hybrid DFT (HSE06) gives the point defect Be_{Ti} in rhombohedral BaTiO3 in No. 160 (remark: this charge state isn't settled) a nearest-neighbor Be-O distance (charge state +2) of 1.63 Å, an off-center distance of the Be dopant, charge state +2 of 0.70 Å, a nearest-neighbor Be-O distance (charge state +1) of 1.64 Å, an off-center distance of the Be dopant, charge state +1 of 0.67 Å, a nearest-neighbor Be-O distance (charge state -2) of 1.59 Å and an off-center distance of the Be dopant, charge state -2 of 0.79 Å.